First-principles data

bare Ru(0001) as against amorphous HfO₂ with 6.7 × 10¹⁴ OH/cm², initial uptake of (cyclopentadienyl)tris(dimethylamido)hafnium after the inhibitor diethyl sulfide (100 Pa; a layer with a one-molecule gap in each cell wherever it stays), precursor supplied at 10 Pa / transition-state theory on r²SCAN+rVV10 (no better than guessing on published processes) (remark: this method missed its lab check on sticking probabilities; first steps on ideal surfaces, not a film's selectivity; one patch of a glass that a learned potential made; this approach missed its lab check on selectivity; uptake on Ru(0001) is rough) / log10 of the ratio of the uptake rate on Ru(0001) to that on HfO₂ at 150 °C 0.0 / log10 of the ratio of the uptake rate on Ru(0001) to that on HfO₂ at 250 °C 0.0 / log10 of the ratio of the uptake rate on Ru(0001) to that on HfO₂ at 350 °C -0.6